{"formula": "AlRbS3", "sg": "Cc", "xc": "DFT-r2SCAN", "high-frequency dielectric constant ε_∞ (r2SCAN)": 3.30}
{"formula": "scheelite-type MoPbO4", "xc": "DFT-r2SCAN", "high-frequency dielectric constant ε_∞ (r2SCAN)": 4.91}